Computed values

| Compound | Symmetry | Functional | Result |
|---|---|---|---|
| 3R-Nb2CS2 | - | r2SCAN+rVV10 | planar-surface αs 60 %; plasmonic FOM (−Re ε/Im ε) at 633 nm 0.00; spectral reflectance at 633 nm 44 % |
| YMgAl | P-62m | r²SCAN | planar-surface αs 38 %; plasmonic FOM (−Re ε/Im ε) at 532 nm 0.57; spectral reflectance at 532 nm 65 %; light transmittance τv of a layer of thickness 10 nm under daylight illumination 20 % |
| Lu4Pt3 | P4/mmm | r²SCAN | planar-surface αs 37 %; plasmonic FOM (−Re ε/Im ε) at 633 nm 0.72; spectral reflectance at 633 nm 65 %; light transmittance τv of a layer of thickness 10 nm under daylight illumination 43 % |
| Y3SeI2 | R-3m | r2SCAN+rVV10 | planar-surface αs 42 %; plasmonic FOM (−Re ε/Im ε) at 633 nm 0.38; spectral reflectance at 633 nm 59 %; light transmittance τv of a layer of thickness 10 nm under daylight illumination 37 %; reflectance contrast between polarisations at 633 nm 2 points |
| CaPtSn | Pnma | r2SCAN+rVV10 | planar-surface αs 43 %; second-largest principal plasma energy ħω_p as a fraction of the largest 0.96 |
| Ca2Sn5Sb | P4/mmm | r²SCAN | planar-surface αs 18 %; plasmonic FOM (−Re ε/Im ε) at 532 nm 2.06; spectral reflectance at 532 nm 84 %; light transmittance τv of a layer of thickness 10 nm under daylight illumination 19 %; reflectance contrast between polarisations at 532 nm 2 points; second-largest principal plasma energy ħω_p as a fraction of the largest 0.71 |
| LiCaCd | Pnma | r²SCAN | planar-surface αs 20 %; plasmonic FOM (−Re ε/Im ε) at 350 nm 0.80; spectral reflectance at 350 nm 43 %; light transmittance τv of a layer of thickness 10 nm under daylight illumination 49 %; reflectance contrast between polarisations at 350 nm 33 points; second-largest principal plasma energy ħω_p as a fraction of the largest 0.90 |
| SrZn2 | P63/mmc | r²SCAN | planar-surface αs 34 %; plasmonic FOM (−Re ε/Im ε) at 300 nm 0.56; spectral reflectance at 300 nm 48 %; light transmittance τv of a layer of thickness 10 nm under daylight illumination 24 %; reflectance contrast between polarisations at 300 nm 3 points |
| ScNiSi3 | Cmmm | r2SCAN+rVV10 | planar-surface αs 46 %; plasmonic FOM (−Re ε/Im ε) at 633 nm 0.00; spectral reflectance at 633 nm 52 % |
| Li2PtAl | F-43m | r²SCAN | planar-surface αs 20 %; plasmonic FOM (−Re ε/Im ε) at 633 nm 2.46; spectral reflectance at 633 nm 84 %; light transmittance τv of a layer of thickness 10 nm under daylight illumination 42 %; reflectance contrast between polarisations at 633 nm 0 points; second-largest principal plasma energy ħω_p as a fraction of the largest 1 |
| VRuB3 | Cmcm | r²SCAN | planar-surface αs 40 %; plasmonic FOM (−Re ε/Im ε) at 450 nm 0.00; spectral reflectance at 450 nm 52 %; reflectance contrast between polarisations at 450 nm 5 points |
| MgAl3Ge | P4/nmm | r²SCAN | planar-surface αs 26 %; plasmonic FOM (−Re ε/Im ε) at 250 nm 2.78; spectral reflectance at 250 nm 82 %; light transmittance τv of a layer of thickness 10 nm under daylight illumination 6 % |